## Li3N [P6/mmm, hexagonal], under uniaxial strain of +1% in the [0001] direction
PBEsol results
remark: doubtful
lowest optical phonon frequency at Γ (imaginary shown as negative): -100.0 cm-1
orientationally averaged electronic relative permittivity εr,∞: 5.997
orientationally averaged refractive index in the long-wavelength limit: 2.449
lab value: unstrained Li3N (P6/mmm): refractive index = 2.12 (at 589 nm, only one index listed)